Calculated properties

r²SCAN+rVV10 gives C13H10CuN2O4 (space group P21) a hydrostatic pressure coefficient of the energy gap of -27.1 meV/GPa, a theoretical V(dE_g/dV) of 0.52 eV, a theoretical direct band gap deformation potential ∂Eg,dir/∂ln V of 0.55 eV and a hydrostatic bulk modulus of 19.1 GPa.